DFT results

Q: What does DFT (LDA) give for the (11-20) surface of CsICl6 (space group R-3m) (15.0 Å film)?
A: The surface formation energy is 0.10 J/m².

Task: estimate the DFT (r2SCAN) result for a (110)-oriented surface of cubic YbIr (space group Pm-3m, No. 221) (thickness t = 13.9 Å).
Answer: surface formation energy 1.52 J/m²

Task: estimate the SevenNet-0 (machine-learned potential) result for a (10-10)-oriented surface of trigonal TaCrN (space group P31m, No. 157) (thickness t = 8.7 Å).
Answer: surface formation energy 1.98 J/m²

Task: estimate the HISS result for a (110)-oriented surface of monoclinic Ga₂V₂O₇ (space group C2/m, No. 12) (thickness t = 4.9 Å) (remark: doubtful: it includes the strain energy of another functional's geometry).
Answer: surface formation energy 0.53 J/m²

Q: What does PET-OMat-S (machine-learned potential) give for a (100)-oriented surface of orthorhombic BaCaZnP₂ (space group Cmc2₁, No. 36) (thickness t = 4.2 Å)?
A: The surface formation energy is 0.62 J/m².

Q: What does DFT (PBEsol) give for a (110)-oriented surface of orthorhombic Ir₂Ni₅Ga (space group Fmmm, No. 69) (thickness t = 10.4 Å)?
A: The surface formation energy is 2.16 J/m².

Task: estimate the vdW-DF-cx result for the (11-20) surface of RbMnVBr6 (space group P312) (13.3 Å film) (remark: doubtful: it includes the strain energy of another functional's geometry).
Answer: surface formation energy 0.24 J/m²

Task: estimate the rev-vdW-DF2 result for a (100)-oriented surface of tetragonal Li₂TlAsS₄ (space group I-42m, No. 121) (thickness t = 13.2 Å) (remark: doubtful: it includes the strain energy of another functional's geometry).
Answer: surface formation energy 0.39 J/m²

Q: What does DFT (r2SCAN) give for the (001) surface of IrAsTe (space group P21/c) (12.4 Å film)?
A: The surface formation energy is 0.97 J/m².

Task: estimate the HSEsol result for a (001)-oriented surface of monoclinic Sr₂SnS₃ (space group C2/c, No. 15) (thickness t = 4.0 Å) (remark: doubtful: it includes the strain energy of another functional's geometry).
Answer: surface formation energy 0.60 J/m²

Task: estimate the DFT (r2SCAN) result for a (110)-oriented surface of galena (PbS) (space group Fm-3m, No. 225) (thickness t = 10.4 Å).
Answer: surface formation energy 0.53 J/m²

Task: estimate the PBEsol+SOC result for a (0001)-oriented surface of hexagonal RhNi₃ (space group P6₃/mmc, No. 194) (thickness t = 4.1 Å) (remark: doubtful: it includes the strain energy of another functional's geometry).
Answer: surface formation energy 2.17 J/m²

Task: estimate the DFT (r2SCAN) result for a (001)-oriented surface of monoclinic InHBr (space group C2/m, No. 12) (thickness t = 8.9 Å).
Answer: surface formation energy 0.07 J/m²

Q: What does DFT (PBEsol) give for a (110)-oriented surface of monoclinic ZrTi₄Mn (space group C2/m, No. 12) (thickness t = 7.8 Å) (remark: doubtful: the cells may differ in a second way, such as a distortion that only some of them made, so their differences needn't come from the stated change)?
A: The surface formation energy is 1.78 J/m².

Q: What does DFT (r2SCAN) give for a (001)-oriented surface of monoclinic AgNiO₂ (space group C2/c, No. 15) (thickness t = 5.0 Å)?
A: The surface formation energy is 0.63 J/m².

Q: What does DFT (r2SCAN) give for the (101) surface of ZrCo2Ni4 (space group I4/mmm) (7.3 Å film) (remark: doubtful: it includes the strain energy of another functional's geometry)?
A: The surface formation energy is 2.39 J/m².

Task: estimate the DFT (PBEsol) result for the (010) surface of InAl3P2As2 (space group Cm) (4.0 Å film).
Answer: surface formation energy 0.67 J/m²

Task: estimate the WC result for a (100)-oriented surface of tetragonal MgNiSi (space group P4/nmm, No. 129) (thickness t = 7.7 Å).
Answer: surface formation energy 1.47 J/m²

Q: What does PET-OMat-S (machine-learned potential) give for a (10-10)-oriented surface of hexagonal UPtSn (space group P-62m, No. 189) (thickness t = 12.6 Å)?
A: The surface formation energy is 1.05 J/m².

Task: estimate the DFT (r2SCAN) result for a (10-10)-oriented surface of hexagonal WRh₃ (space group P6₃/mmc, No. 194) (thickness t = 9.4 Å).
Answer: surface formation energy 2.62 J/m²

Task: estimate the DFT (PBEsol) result for a (11-20)-oriented surface of hexagonal Zr₂Se (space group P6₃/mmc, No. 194) (thickness t = 3.5 Å).
Answer: surface formation energy 1.52 J/m²

Task: estimate the PET-OMat-S (machine-learned potential) result for a (001)-oriented surface of orthorhombic Pd₄Au₅ (space group Immm, No. 71) (thickness t = 11.9 Å).
Answer: surface formation energy 1.42 J/m²

Task: estimate the DFT (PBEsol) result for a (110)-oriented surface of tetragonal YTaO₄ (space group I4₁md, No. 109) (thickness t = 4.9 Å).
Answer: surface formation energy 0.73 J/m²

Q: What does DFT (r2SCAN) give for a (11-20)-oriented surface of rhombohedral LiNbO₂ (space group R3m, No. 160) (thickness t = 8.7 Å)?
A: The surface formation energy is 2.42 J/m².